Pd_6 supported on CH$_{3}$-passivated Si(111), every top-layer Si atom capped by a single CH$_{3}$, lowest-lying isomer found, unreacted with the support | DFT (PBEsol) (remark: the same calculation in r2SCAN+rVV10 missed its lab check; may include a change of the surface itself; an atom lies within the surface; includes the cost of raising sunken adatoms to the surface; rests on an intact structure that is metastable against reacting with the surface) | average adatom–adatom binding energy per atom of the cluster, isolated-adatom reference (positive = attractive) -1.30 eV | dissociation energy for loss of one atom as an isolated adatom -0.94 eV
cluster of 2 Ti atoms on the bare TiN(100) surface, lowest-lying isomer found, unreacted with the support | r²SCAN+rVV10 (remark: this method missed its lab check) | average adatom–adatom binding energy per atom of the cluster, isolated-adatom reference (positive = attractive) 0.66 eV | dissociation energy for loss of one atom as an isolated adatom 1.33 eV | energy per atom relative to the bulk metal 1.51 eV | E$_{b}$ = (E$_{slab}$ + n E$_{atom}$ − E$_{cluster}$/slab)/n 3.37 eV
Cu_6 cluster on α-cristobalite SiO$_{2}$(101) (4.9 NH$_{2}$/nm²), lowest-lying isomer found, unreacted with the support | HSE06+D3(BJ)//r²SCAN+rVV10 (remark: the same calculation in r2SCAN+rVV10 missed its lab check; may include a change of the surface itself; the surface is metastable, as it has a lower form) | average adatom–adatom binding energy per atom of the cluster, isolated-adatom reference (positive = attractive) 1.33 eV | E$_{b}$ = (E$_{slab}$ + n E$_{atom}$ − E$_{cluster}$/slab)/n 2.05 eV | energy to split into supported clusters of 4 and 2 atoms 1.23 eV
a 4-atom Ag cluster on bare α-Al2O3(0001), lowest form found, unreacted with the surface | r²SCAN+rVV10 (remark: this method missed its lab check; the flat form isn't level) | average adatom–adatom binding energy per atom of the cluster, isolated-adatom reference (positive = attractive) 1.17 eV | dissociation energy for loss of one atom as an isolated adatom 1.94 eV | energy per atom relative to the bulk metal 1.12 eV | E$_{b}$ = (E$_{slab}$ + n E$_{atom}$ − E$_{cluster}$/slab)/n 2.06 eV | energy to split into supported clusters of 2 and 2 atoms 0.94 eV